Computed values

MgZr (space group P4/nmm, #129)
functional: DFT (r2SCAN)
colour CIELAB (L*): 84
colour CIELAB (a*): -1
colour CIELAB (b*): 2
colour CIELAB (C*): 2